Simulation summary

We ran PBEsol on interstitial Ni in zinc-blende BP (F-43m) (neutral) and found that its distance from Ni to B (the 4 nearest B) is 2.04 Å, its stretching force constant between Ni and B (the 4 nearest B) is 6.7 eV/Å², its distance from Ni to P (the 6 nearest P) is 2.32 Å and its stretching force constant between Ni and P (the 6 nearest P) is 3.0 eV/Å².